Computed values

1. non-crystalline InGaZnO₄ formed by cooling at 3 kelvin per picosecond, O atom (bonded to 2 In and 2 Zn; 3.53 Å from the defect) at an O vacancy holding one H (charge +1; as H on metal; the missing O was bonded to 3 In; nearest metals In at 1.9 Å, In at 2.2 Å, In at 2.3 Å, Ga at 2.9 Å and Ga at 3.5 Å): r2SCAN meta-GGA (remark: not checked against measurements; a learned potential made the glass; without the cell's charged background, about 0.2 eV higher per unit of positive charge; with the core hole its sign may differ) initial-state O 1s binding-energy shift (relative to its element's mean in the defect-free film) 0.47 eV, initial-state O 1s binding-energy shift (relative to the same atom without the defect) 0.10 eV